When Pb substituting for Ga in CuPt-ordered InGaP2 (R3m) (under +1.5% of biaxial strain in the (0001) plane ({111} on the underlying cubic axes), 14.3% Pb) is calculated with PBE, the a is 4.114 Å, the unit-cell parameter c is 20.01 Å, the mean dopant–neighbour distance over the 4 closest atoms is 2.742 Å and the ΔV_atom/V_atom is 1.128 %.
When spinel Mn2TiO4 (Fd-3m) is calculated with LDA (remark: not the ground state; doubtful: the gap is so narrow that the bands may be crossed or inverted), the calculated band gap is 0.11 eV.
When B2 KCl (110) (Pm-3m) (10.6 Å thick) is calculated with PBE0@PBE, the calculated band gap is 6.25 eV. In experiments on bulk KCl (Fm-3m), the band gap is 8.4 eV (direct).
When a neutral Cs vacancy in rock-salt CsBr (Fm-3m) (32-atom cell) is calculated with PBEsol, the M_tot per cell is 0.977 μB and the maximum atom-resolved spin moment is 0.091 μB.
We ran PBE on a Zn(Li)⁰ center (site 2 of 2) in lithium zinc oxide Li6ZnO4 (P42/nmc) (44-atom supercell) and found that its M_tot per cell is 0.925 μB and its maximum atom-resolved spin moment is 0.145 μB.
When fcc Ag is calculated with PBE, the a is 4.147 Å, the volumetric mass density is 10.04 g cm⁻³, the ⟨dNN⟩ is 2.933 Å and the mean bond length at the Ag site for 12-fold coordination is 2.933 Å. As measured, it has a = 4.09 Å (fcc, 300 K, derived from recommended density) and a density of 10.5 g/cm³ (pure).
We ran r2SCAN on Nb2CSn MAX phase and found that its electronic density of states near the Fermi level (within about 0.4 eV) is 0.459 states/eV per atom.
When the (11-20) surface of GeSi2C2Sn (P3m1) (3.5 Å film) is calculated with PBEsol, the ionisation energy is 4.75 eV.
When quartz-type GeO2 (0001) (7.7 Å thick) is calculated with PBEsol, the electron affinity (EA) is 5.76 eV.
We ran PBE on a Sb(Pb) center (site 2 of 2) in shandite Ni3Pb2S2 (-1.5% (0001) epitaxial strain, dopant fraction 1/8) and found that its calculated electronic gap between occupied and empty levels is 0.000 eV.
When Mg3ZnO4 (C2/m) is calculated with r2SCAN, the calculated largest energy gap near the Fermi level is 4.069 eV and the calculated electronic gap between occupied and empty levels is 4.069 eV.
When the (010) surface plane of gallium aluminum arsenide GaAlAs2 (Pmc21) (20.8 Å thick) is calculated with PBE, the ionisation energy is 5.01 eV.
When a two-dimensional crystal of niobium selenide NbSe2 (+0.5% in-plane biaxial strain) is calculated with PBEsol, the a is 3.434 Å and the distance between the outermost atomic planes is 3.333 Å.
When a two-dimensional crystal of LuTlAsCl (R3m) (2L) is calculated with HSE06@PBE, the calculated lowest direct band-gap energy E_dir is 2.560 eV.
When a two-dimensional crystal of Hf3S4Se2 (C2/m) (2L) is calculated with HSE06@PBE, the electron affinity (EA) is 4.77 eV.
When a V(Sb)⁰ center (next to 6 Se) in GeSb2Se2Te2 (R3m) (28-atom supercell) is calculated with rev-vdW-DF2, the calculated largest energy gap near the Fermi level is 0.339 eV and the calculated electronic gap between occupied and empty levels is 0.000 eV.